Task: estimate the HSE06 on r²SCAN+rVV10 geometries result for the tetragonal (P42/nmc) phase of Hf0.5Zr0.5O2 doped with Ga on 6.25% of cation sites, with 1.56% of the O sites vacant for charge compensation (clamped to the polar phase's (111) plane at -1% biaxial strain, in its own lowest orientation, one quasi-random Hf15Zr15Ga2O63 cell) (remark: not checked against measurements; the tetragonal cell is distorted, and is tetragonal only on average).
Answer: highest filled level relative to the polar Pca21 film's (aligned at the anions) -0.13 eV and lowest empty level relative to the polar Pca21 film's (aligned at the anions) 0.43 eV

Task: estimate the PBE0-D3(BJ) result for the gas-phase reaction Ge(OEt)4 → Ge(OH)(OEt)3 + C2H4 (remark: not checked against measurements).
Answer: reaction enthalpy at 298 K 68.7 kJ/mol and reaction entropy at 298 K and 1 bar 184 J/(mol K)

Q: What does HSE06 (relaxed in HSE06) give for a single N-for-O substitution in amorphous-phase Ga2O3 (at an O site originally bonded to Ga at 1.86 Å, Ga at 1.89 Å, Ga at 1.96 Å) (remark: a learned potential made the glass; not checked against measurements, and a related check on crystals missed; the RPA puts such levels lower in energy; one site in one model)?
A: The transition level below conduction band (+1/-1) is 1.80 eV.

Task: estimate the r²SCAN+rVV10 result for the reaction Zr-O + H2O → Zr-OH + H-O of one molecule with one Zr-O bond in amorphous ZrO2 (at one 2.05 Å bond picked as typical, with the attacked Zr bonded to 7 O, and the leaving O to 3 Zr at angles of 98° and 140° to the bond, in the product) (remark: a learned potential made the glass; other bonds change too; the attacked bond doesn't fully break).
Answer: Bader charge of the attacked Zr 2.66 e, Bader charge of the leaving O -1.36 e, Bader charge of the molecule's O -1.33 e and Bader charge of the transferred H 0.63 e

Q: What does optB88-vdW//rev-vdW-DF2 give for the reaction cyclo[CCCHCHCH]* → CHCHCHCC* on Al-terminated RuAl(100) precovered with 5.6 Cl per nm² (1.07 nm² cell) (remark: the same calculation in rev-vdW-DF2 missed its lab check on clean surfaces' barriers; the search may have missed a lower arrangement of the layer)?
A: The energy of the transition state less that on the clean surface, both relative to the gas is 0.34 eV.

Q: What does rev-vdW-DF2 give for an ordered monolayer of the thiol C12H10S (R-SH → RS* + ½ H2, R = biphenyl-4-yl) on bare Mo(110) (3.58 molecules per nm², 1 per cell) (remark: this kind of calculation missed its lab check; such changes were mostly too negative)?
A: The change in work function on coating is -1.21 eV.

Task: estimate the r²SCAN result for the Σ5 (790)/(11 -3 0)[001] asymmetric tilt grain boundary in bcc Ta (remark: this method missed its lab check).
Answer: grain boundary energy 1.581 J/m² and excess volume per area 0.21 Å

Q: What does PBEsol on r²SCAN+rVV10 geometries give for a wurtzite GaN(0001) thin-film capacitor with its top and bottom Pd(111) electrodes shorted together (8 cation planes thick, fcc Pd strained to fit the film, abrupt single-domain model) (remark: the same calculation in r2SCAN+rVV10 missed its lab check; includes any change in the interface's bonding)?
A: The change in the electron barrier on polarization switching (pointing away from the electrode minus toward it) is 0.21 eV.

Task: estimate the RPBE//rev-vdW-DF2 result for decomposition of adsorbed Ir(PF3)3 to adsorbed Ir(PF3)2 and adsorbed PF3 on Al/Ir-terminated IrAl(110) (remark: a lower path, on which other bonds change too, may exist).
Answer: activation barrier from the adsorbed reactant 0.63 eV

Q: What does B2GP-PLYP-D3(BJ)//ωB97X-D3(BJ) give for the gas-phase ion-pair formation e⁻ + BEt2Cl → BEtCl⁺ + C2H5⁻ + e⁻ (remark: not checked against measurements)?
A: The thermochemical threshold energy at 0 K is 11.10 eV.

Task: estimate the LAK on r²SCAN geometries result for an H atom (neighbours Zn at 1.94 Å (which has 4 O); nearest O at 2.18 and 2.59 Å) with the most spin in its sphere at interstitial H (charge 0; as H on metal; nearest metals Zn at 1.9 Å, Ga at 2.7 Å, Ga at 3.0 Å, Ga at 3.2 Å and Zn at 3.4 Å) in amorphous mixed oxide of indium, gallium and zinc in the atomic proportions 1:2:1 (remark: a learned potential made the glass; the structure isn't a minimum in HSE06; this form is never the stable one in HSE06).
Answer: isotropic ¹H hyperfine coupling 1155 MHz, principal ¹H hyperfine value (smallest in size) 1153 MHz, principal ¹H hyperfine value (middle in size) 1156 MHz and principal ¹H hyperfine value (largest in size) 1156 MHz

Q: What does dielectric-dependent range-separated hybrid r²SCAN give for In-site Sb in free-standing InSe single layer (remark: such values missed their lab check)?
A: The transition level above valence band (+2/+1) is 0.72 eV, the transition level below conduction band (+2/+1) is 2.46 eV, the transition level relative to the vacuum level (+2/+1) is -6.22 eV, the transition level above valence band (+1/0) is 1.29 eV, the transition level below conduction band (+1/0) is 1.89 eV and the transition level relative to the vacuum level (+1/0) is -5.66 eV.

Q: What does r²SCAN+rVV10 give for the reaction AlBr2* + F* → Al vacancy + AlFBr2(g) at a top Al atom (originally bonded to 5 F) on amorphous AlF3 model (1.39 nm² cell) (remark: not checked against measurements; one site of one small amorphous model)?
A: The desorption energy of the etch product is 3.94 eV.

Task: estimate the harmonic transition-state theory on rev-vdW-DF2 result for N2H4(ads) → NH2NH(ads) + H(ads) on the Ru(0001) surface (remark: this method missed its lab check on barriers).
Answer: log10 of the forward rate constant in s⁻¹ (200 °C) 6.3, log10 of the forward rate constant in s⁻¹ (300 °C) 7.6, log10 of the forward rate constant in s⁻¹ (400 °C) 8.4, log10 of the backward rate constant in s⁻¹ (300 °C, per site at unit coverages) 0.5 and log10 of the reaction probability per collision from the gas (300 °C) 0.0

Q: What does r²SCAN+rVV10 give for TiCp(OMe)3 adsorbed on bare Cu(111) (coverage 1.14 per nm², intact)?
A: The shortest bond from adsorbate O to surface Cu is 2.13 Å, the largest change in Ti-O bond length on adsorption is 0.057 Å, the largest change in C-O bond length on adsorption is 0.031 Å and the largest change in Ti-C bond length on adsorption is -0.031 Å.

Q: What does r²SCAN+rVV10 give for an Al atom (in C2H5Al; bonded to 2 C, and to 2 O of the surface) of the adsorbed product of the step O-AlMe2* + H → O-AlMe(CH2)* + H2 (earlier: AlMe3 monomer binds at O-H and loses Me as CH4) on (101) surface of α-cristobalite SiO2 with a single-silanol density of 4.9 nm⁻² (coverage 0.61 per nm²) (remark: the product may have lower forms)?
A: The shortest bond length Al-C is 1.95 Å, the longest bond length Al-C is 1.96 Å, the shortest bond length Al-O (to the surface) is 1.74 Å, the longest bond length Al-O (to the surface) is 1.99 Å and the height above the adsorbate-free surface's top heavy atom is 0.9 Å.

Task: estimate the GGA-PBEsol result for the band of the antisymmetric deformation of SiH3 bonded to Si (2 modes per cell) at the reacting site after the step Si2H6(g) → Si2H5* + H* (at neighbouring atoms of two dimers in one row (bare Ge and bare Ge)) on bare Ge(001)-2×1 (2.6 nm² cell) (remark: not checked against measurements; the product may have lower forms; rough, from few k-points).
Answer: infrared intensity (per cell, summed over both in-plane directions) 48 km/mol

Q: What does LAK on r²SCAN geometries give for a Zn atom (bonded to 5 O; 3.69 Å from the defect) at an O vacancy holding two H (charge +2; as one H on metal and a hydroxyl; the missing O was bonded to 3 In and 1 Ga; nearest metals In at 2.1 Å, In at 2.2 Å, Ga at 2.3 Å, In at 2.4 Å and Ga at 3.4 Å) in InGaZnO4 with an amorphous structure (remark: such values missed their lab check; a learned potential made the glass)?
A: The quadrupole coupling C_Q of ⁶⁷Zn is -22.9 MHz.

Task: estimate the r²SCAN result for an Au dopant on a Hf site in m-hafnia (charge -3) (remark: such values missed their lab check, which had only other elements; the frozen core may make Hf's shifts 10 to 20% too large).
Answer: initial-state Hf 4f binding-energy shift from the perfect crystal (one atom 3.0 Å from the defect's centre) -0.62 eV, initial-state Hf 4f binding-energy shift from the perfect crystal (one atom 3.5 Å from the defect's centre) -0.60 eV, initial-state Hf 4f binding-energy shift from the perfect crystal (one atom 3.6 Å from the defect's centre) -0.45 eV, initial-state Hf 4f binding-energy shift from the perfect crystal (one atom 3.7 Å from the defect's centre) -0.88 eV, initial-state Hf 4f binding-energy shift from the perfect crystal (one atom 3.8 Å from the defect's centre) -0.67 eV and initial-state Hf 4f binding-energy shift from the perfect crystal (one atom 3.9 Å from the defect's centre) -0.78 eV

Q: What does r²SCAN+rVV10 give for an isolated V adatom on Co(0001) (remark: this method missed its lab check on barriers; functionals disagree on its spin)?
A: The hopping diffusion barrier in the easiest direction is 0.114 eV.

Q: What does ωB97M-V//ωB97X-D3(BJ) give for the SiCl2Br + Br⁻ channel of DEA to gaseous SiCl2Br2 (remark: not checked against measurements)?
A: The thermochemical threshold energy at 0 K is 0.62 eV.

Task: estimate the CCSD(T)//PBE0-D3(BJ) result for the gas-phase reaction [BiCl3]2 → 2 BiCl3 (remark: not checked against measurements).
Answer: dissociation enthalpy at 298 K 47.1 kJ/mol

Task: estimate the HSE result for CaPtSi (P21/c) (r2SCAN structure, axes b < a < c).
Answer: product ρλ of resistivity and mean free path (constant mean free path, from the conductivity's mean over directions) 39.9 ×10⁻¹⁶ Ω m²

Q: What does r²SCAN+rVV10 on rev-vdW-DF2 geometries give for an ordered monolayer of the carboxylic acid C13H26O2 (R-COOH → RCOO* + ½ H2, R = dodecyl) on bare Au(111) (remark: not checked against measurements; without the herringbone reconstruction; a small difference, which magnifies errors)?
A: The reaction energy per added molecule (on going from 3.92 to 4.58 per nm², negative if favourable) is -0.7 eV and the reaction energy per added molecule (on going from 4.58 to 5.49 per nm², negative if favourable) is -1.5 eV.

Task: estimate the PBEsol on r²SCAN geometries result for Ru at a substitutional site in rhodium metal (Fm-3m) (remark: not checked against measurements).
Answer: solution energy (against bulk Ru) 0.04 eV

Task: estimate the r²SCAN result for Co on Ga's site in zinc-blende GaAs (F-43m).
Answer: distance from the Co atom to its nearest neighbour, As (charge 0) 2.35 Å, displacement of the Co atom from the lattice site (charge 0) 0.05 Å, distance from the Co atom to its nearest neighbour, As (charge -1) 2.37 Å and displacement of the Co atom from the lattice site (charge -1) 0.05 Å

Task: estimate the LAK + Landauer transport result for the Al-terminated θ-CuAl2(110) / 11 atomic planes of Ta-terminated rock-salt TaN(111) / Al-terminated θ-CuAl2(110) junction (listed from the bottom up, matched at 3:7:3 surface cells, strained by up to 2.1%, each crystal's close-packed rows turned from the last one's by 17° then 17°) (remark: the same calculation in r2SCAN missed its lab check on sharp joins of pure metals; an idealized interface; may not be converged; a lower structure may exist).
Answer: specific resistance 5.56 fΩ m², mean electron reflection probability 83.0 % and Landauer conductance per area 0.1494 ×10¹⁵ S/m²

Task: estimate the TASK on r²SCAN+rVV10 geometries result for a shorted capacitor of tetragonal (P4mm) BaTiO3 (001) between RuO2-ended SrRuO3(001) electrodes (25 cation planes thick, ending in BaO, cubic perovskite SrRuO3 strained to fit the film, abrupt single-domain model) (remark: the same calculation in r2SCAN+rVV10 missed its lab check; sensitive to spin; a band edge is near the Fermi level in r2SCAN+rVV10, so carriers may spill into the film; includes any change in the interface's bonding).
Answer: change in the electron barrier on polarization switching (pointing away from the electrode minus toward it) 1.02 eV

Task: estimate the scalar-relativistic PBE0 result for the isolated neutral S–Zn diatomic system (lowest electronic state found, classical scattering by the repulsive part of the potential, by centre-of-mass energy) (remark: not checked against measurements).
Answer: momentum-transfer cross section (at 100 eV) 3.05 Å², momentum-transfer cross section (at 300 eV) 1.81 Å², momentum-transfer cross section (at 1000 eV) 0.958 Å² and momentum-transfer cross section (at 3000 eV) 0.452 Å²

Task: estimate the TASK result for oxygen vacancy (V_O) close to the interface between amorphous Al2O3 and amorphous InGa3Zn2O8 (2.8 Å into the amorphous InGa3Zn2O8 from interface 2, at a site bonded to 3 Ga + 1 Zn) (remark: one site in one model; a lower structure may be missing; the same calculation in HSE06 missed its lab check).
Answer: effective correlation energy U (charge +1) -1.11 eV

Q: What does r²SCAN with semicore states give for an O atom (bonded to 1 In and 3 Zn at 1.98 to 2.16 Å) in a-In-Zn-O (cation ratio In:Zn = 1:1) (defect-free, quenched sample 3) (remark: such values missed their lab check; a learned potential made the glass; the sign means little, as η is near 1)?
A: The quadrupole coupling C_Q of ¹⁷O is -2.15 MHz.

Task: estimate the r²SCAN result for O substituting for N in a stack of amorphous Ta2O5 sandwiched between TiN(001) electrodes, with 5.2 nm⁻² of excess O (in the electrode's outer plane at interface 1, at a site bonded to 5 Ti, 8.6×10¹³ per cm²) (remark: one site in one model; not checked against measurements).
Answer: formation energy at the electrode's Fermi level (against O2 molecules and N2 molecules) -2.61 eV